Calculated properties

Compound & Space group & Method & Remark & Result \\
\hline
Cu2Nb7TcO20F & Cm & r²SCAN & - & largest atomic moment 1.57 μB; magnetisation 0.00 T; lead of parallel spins over the best other order -4 meV per magnetic atom \\
Zr$_5$Ge$_4$ & P6$_3$/mcm, #193 & r²SCAN & - & bulk modulus 130 GPa \\
Na$_2$NbSbO$_6$ & R3, #146 & r²SCAN & - & formation energy -2.22 eV/atom \\
Hg$_2$Ta$_2$O$_7$ pyrochlore(211) slab & - & r²SCAN & - & surface energy 1.31 J/m2 \\
PbAl$_2$S$_3$ & P$\bar{3}$m1, #164 & r²SCAN & - & net magnetic moment 0.00 μB/atom \\
GdIn$_{16}$VAs$_6$Se$_{36}$ & P1, #1 & r2SCAN+rVV10 & the magnetic order is undecided & net magnetic moment 0.08 μB/atom \\
In$_3$PS$_3$ & Pmn2$_1$, #31 & HSE06 & - & complexity factor of the holes in HSE06 2.5; hole mass in HSE06, in the lightest direction 0.52 mₑ; least vertical distance from the holes' band to the next, near its edge, in HSE06 0.03 eV; assured complexity factor of the holes in HSE06 2.5; assured density-of-states mass of the holes in HSE06 2.51 mₑ \\
TiPt$_2$Cd(001) slab & Pmmn, #59 & r²SCAN & - & surface energy 1.33 J/m2 \\
Mg$_3$In$_2$AlP$_3$Se$_2$S & Pmn2$_1$, #31 & derived from a search for surface states (r2SCAN+rVV10) & - & share of the crystal's semilocal gap that the face keeps 99 % \\
RbAlTi$_3$O$_8$ & Cm, #8 & HSE06 & - & theoretical least direct gap 4.28 eV \\
MnHf$_2$Te$_2$ & I4/mmm, #139 & r²SCAN & - & largest atomic moment 3.82 μB; magnetisation 0.00 T; size of the spin polarisation at Fermi level 0.00 %; lead of parallel spins over the best other order -5 meV per magnetic atom \\
LiTlBaMg(PO4)2(SO4) & P-3 & r2SCAN+rVV10 & - & volume 12.2 Å³/atom \\